crystal & case & theory & remark & result \\
\hline
Si(100)-(2×1) surface with all dimers doubly occupied by H (one per dimer atom) & one impact of a neutral 50 eV Ar atom, incident at 75° from the normal, on a line that passes 1.61 Å from H 1.4 Å above the top and 0.75 Å from H 1.4 Å above the top, slab at 0 K & r2SCAN molecular dynamics & one trajectory, not a mean & maximum depth d$_{max}$ of Ar below the topmost host atom (negative above it) -1.79 angstrom; minimum over time of the distance from the projectile to the nearest H atom 1.72 angstrom; minimum over time of the distance from the projectile to the nearest Si atom 2.01 angstrom; maximum E$_{recoil}$ over all Si atoms of the slab 1.15 eV; maximum E$_{recoil}$ over all H atoms of the slab 2.83 eV \\
clean Si$_{0.5}$Ge$_{0.5}$(100) with the p(2×2) buckled-dimer reconstruction & one impact of a neutral 50 eV Ar atom, incident at 55° from the normal, on a line that passes 0.66 Å from Si 3.0 Å below the top and 1.91 Å from Si 1.8 Å below the top, slab at 0 K & r2SCAN molecular dynamics & one trajectory, not a mean & maximum depth d$_{max}$ of Ar below the topmost host atom (negative above it) 1.84 angstrom; minimum over time of the distance from the projectile to the nearest Ge atom 1.68 angstrom; minimum over time of the distance from the projectile to the nearest Si atom 1.55 angstrom; maximum E$_{recoil}$ over all Si atoms of the slab 10.65 eV; maximum E$_{recoil}$ over all Ge atoms of the slab 7.60 eV \\